First-principles data

At the r2SCAN+rVV10 level, Ga5NiSc [P4/mmm] shows a density of 6.81 g/cm³, an energy above competing phases of -6 meV/atom, a cohesive energy of 3.95 eV/atom and a states at Fermi level of 0.33 per eV per atom.

According to r2SCAN+rVV10, CsGaSbBr7 [Cmc21] has a density of 4.17 g/cm³, an energy above competing phases of 22 meV/atom and a cohesive energy of 2.79 eV/atom.

According to r2SCAN meta-GGA, NaVO4H2 [C2] has a density of 2.50 g/cm³ and a cohesive energy of 4.61 eV/atom.

At the r2SCAN+rVV10 level, Hg2BaO2 [C2/m] shows a density of 8.65 g/cm³, an energy above competing phases of 34 meV/atom and a cohesive energy of 3.28 eV/atom.

At the r2SCAN meta-GGA level, Ba3O2Te [Immm] shows a density of 5.49 g/cm³, an energy above competing phases of 17 meV/atom and a cohesive energy of 4.89 eV/atom.

At the r2SCAN+rVV10 level, BiSI [Pnma] shows a density of 5.96 g/cm³, an energy above competing phases of 25 meV/atom and a cohesive energy of 2.84 eV/atom. Measurements on it find a density of 6.6 g/cm³ (paraelectric phase I).

According to r2SCAN+rVV10, ThTe5 [P4/nmm] has a density of 7.20 g/cm³, a cohesive energy of 3.80 eV/atom and a states at Fermi level of 0.516 per eV per atom.

At the r2SCAN meta-GGA level, BeKB3N4 [Pmma] shows a density of 1.87 g/cm³, an energy above competing phases of -6 meV/atom and a cohesive energy of 5.95 eV/atom.